Calculated properties

When the Langmuir–Hinshelwood step NH3* + Cl* → NH2* + HCl* on the (110) surface of Mo precovered with 5.3 Cl per nm² (1.12 nm² surface supercell) is calculated with harmonic transition-state theory on rev-vdW-DF2 (remark: this method missed its lab check on clean surfaces' barriers; an adsorbed state may be short-lived), the log10 of the backward rate constant in s⁻¹ (300 °C, per site at unit coverages) is 11.0.